DFT results

1. baddeleyite (ZrO2), La_Zr, charge +2, spin 3/2, about C1 symmetry, nucleus: Zr with 7 O at 2.03 to 2.33 Å, 5.72 Å from the atom with the most spin: HSE06 hybrid DFT (remark: a lower, rearranged state exists; the isotropic part lacks core polarization) axial ⁹¹Zr hyperfine coupling b (A∥ = a + 2b) -1.41 MHz